Simulation summary

Task: estimate the r²SCAN result for NaLiZnSi (sodium lithium zinc silicide) in F-43m.
Answer: magnetic moment 0.00 μB/atom

Task: estimate the the RPA on the volume (on PBEsol's orbitals) result for NaRhSnO4 in Imma.
Answer: volume in the random-phase approximation 12.67 A^3/atom

Task: estimate the r2SCAN+U result for CuFeInO4 in Cm.
Answer: max. atomic moment 3.83 Bohr magnetons and magnetisation μ<sub>0M</sub> 0.00 T

Task: estimate the r2SCAN+rVV10 result for Ni4SiSe in I4/mmm (remark: the magnetic order is undecided).
Answer: magnetic moment 0.03 μB/atom